compound	case	functional	remark	shortest Hf–O distance between the molecule and an inhibitor (Hf in the molecule, O in the inhibitor) [angstrom]	vertical position of the precursor's Hf atom relative to the topmost non-hydrogen atom of the unperturbed layer, positive above [angstrom]	net Bader charge of the adsorbed molecule [e]
amorphous Si3N4 with 4.3 NH2 and 4.3 NH per nm²	trichloro(cyclopentadienyl)hafnium adsorbed on a full inhibitor layer of acetylacetone (enol) (bound by Hacac + NH2* → C5H7O2* + NH3; 3.4 per nm²), less one molecule per cell,, 1.16 nm² cell	r²SCAN+rVV10	one patch of a glass that a learned potential made; the slab has a lower form	2.17	1.9	-0.07
Cu2O(100) with 5.6 bridging OH per nm² (a model of copper's native oxide)	tetrakis(dimethylamido)hafnium adsorbed on a full inhibitor layer of acetic acid (bound by AcOH + OH* → C2H3O2* + H2O; 5.6 per nm²), 1.43 nm² cell	r²SCAN+rVV10	-	2.42	1.7	0.05
clean Ru(0001) surface	HfCl4 adsorbed on a full inhibitor layer of methanesulfonic acid (bound by MeSO3H → CH3SO3* + ½ H2; 5.7 per nm²), less one molecule per cell,, 1.57 nm² cell	r²SCAN+rVV10	a better pose may have been missed; the inhibitors move aside, over an unknown barrier	2.08	1.4	-0.11
clean Pt(111) surface	tetrakis(dimethylamido)hafnium adsorbed on a full inhibitor layer of ethanol (bound by EtOH → C2H5O* + ½ H2; 4.2 per nm²), 1.67 nm² cell	r²SCAN+rVV10	the reference layer relaxed to a lower form	2.43	1.9	0.56
amorphous MoO3 surface bearing 4.1 OH groups per square nanometer, a model of the native oxide on Mo metal	HfCl4 adsorbed on a full inhibitor layer of acetylacetone (enol) (bound by Hacac + OH* → C5H7O2* + H2O; 4.1 per nm²), 1.46 nm² cell	r²SCAN+rVV10	one patch of a glass that a learned potential made; the inhibitor has turned some surface atoms into loose molecules, and may etch	2.06	0.0	-0.15
a-SiO2 (4.1 OH/nm²)	HfCl4 adsorbed on a full inhibitor layer of methanesulfonic acid (bound by MeSO3H + OH* → CH3SO3* + H2O; 3.4 per nm²), 1.45 nm² cell	r²SCAN+rVV10	one patch of a glass that a learned potential made; the slab has a lower form	2.21	-0.2	-0.07
clean Cu(111) surface	tetrakis(dimethylamido)hafnium adsorbed on a full inhibitor layer of acetylacetone (enol) (bound by Hacac → C5H7O2* + ½ H2; 2.7 per nm²), 1.48 nm² cell	r²SCAN+rVV10	includes a rearrangement of the surface; the inhibitors move aside, over an unknown barrier	2.18	1.8	0.48